Computed values

formula, case, method, remark, net s spin on the atom (in its PAW sphere) [electrons], net p spin on the atom (in its PAW sphere) [electrons]
glassy InGaZnO4, "O atom (neighbours Ga at 1.88 Å (which has 4 O), Zn at 2.09 Å (5 O), In at 2.21 Å (4 O), In at 2.36 Å (5 O); 3.15 Å from the defect) at an O vacancy (charge +1; the missing O was bonded to 2 In and 1 Zn; nearest metals In at 1.9 Å, In at 1.9 Å, Zn at 2.9 Å, Zn at 3.4 Å and Ga at 3.6 Å)", r2SCAN, a learned potential made the glass; this form is never the stable one in HSE06, 0.009, 0.090